First-principles data

Within r²SCAN, tetragonal trirutile Ta2CrO6 is found to have a largest atomic magnetic moment of 2.47 μ_B, a μ_0M of 0.00 T and an energy of the lowest non-ferromagnetic order relative to the ferromagnetic state of -18 meV per magnetic atom.
monoclinic BiLaOS2 was studied in r²SCAN+rVV10, where its ΔE_f equals -1.98 eV per atom.
CoNd2La (031) in Pnma was studied in r²SCAN, where its surface energy γ equals 0.82 J/m².
Within r²SCAN, an Al(i) center in NiCo3 in P63/mmc (remark: with one Co atom pushed out of its site, sensitive to the k-mesh, with the framework broken) is found to have an E_b of one added Al atom of -3.44 eV.
A H(i) center in zinc(II) oxide (ZnO) was studied in r²SCAN, against HSE06's band edges, where its formation energy of interstitial H⁺ with the Fermi level at the valence band maximum (H2 gas reference) equals -0.62 eV.
Within r²SCAN, ZrHfN (130) in Pmn21 is found to have an electron work function of 3.25 eV.
RhMo3 in Pm-3n (spin-restricted) was studied in r²SCAN, where its ΔE_f equals 0.01 eV per atom.
Sc3Se4 in C2/m was studied in r²SCAN, where its ΔE_f equals -1.97 eV per atom.
Within r²SCAN, kagome iron monostannide in P6/mmm is found to have a γ (most stable face and termination) of 0.40 J/m² and a WF of the most easily formed facet in its most stable termination of 4.54 eV.
pyrochlore Mn2Y2O7 (211) was studied in r²SCAN, where its anion-site hydrogen adsorption energy ΔE_ads equals -2.45 eV.
Within r²SCAN, Pt7MgSr2P3 in I-4m2 is found to have a theoretical density of 12.11 g/cm^3, an energy relative to the most stable decomposition products of -42 meV/atom, a cohesive energy per atom of 5.23 eV per atom and an electronic DOS g(E_F) of 0.39 per eV per atom.
Within r²SCAN, HfSc5N5 in Cm is found to have a Wulff-shape surface energy Σγ_hkl A_hkl/ΣA_hkl of 1.477 J/m², a proportion of the equilibrium particle surface occupied by the dominant facet type of 67 %, a Wulff shape flatness of 1, an elongation of the Wulff shape of 1.01, a Wulff shape sphericity Ψ of 0.81 and a 5 nm particle formation energy of -1.814 eV per atom.
Within HSE, NbInF6 in Fm-3m is found to have a volume of 26.5 A^3/atom.
NbB3 in C2/c (face: (1 1 5)) was studied in r²SCAN, where its Wulff-shape surface energy Σγ_hkl A_hkl/ΣA_hkl equals 2.05 J/m², its proportion of the equilibrium particle surface occupied by the dominant facet type equals 33 %, its Wulff shape flatness equals 1.68, its elongation of the Wulff shape equals 1.06, its Wulff shape sphericity Ψ equals 0.88 and its 5 nm particle formation energy equals -0.366 eV per atom.
Within r²SCAN, Hf2Ti3N4 in P-3m1 is found to have a modulus of rigidity (G) of 143 GPa and an elastic modulus of 358 GPa.
Within r²SCAN, Ta8B11 in Imm2 is found to have a theoretical density of 13.22 g/cm^3, an energy relative to the most stable decomposition products of 18 meV/atom, a cohesive energy per atom of 7.69 eV per atom and an electronic DOS g(E_F) of 0.23 per eV per atom.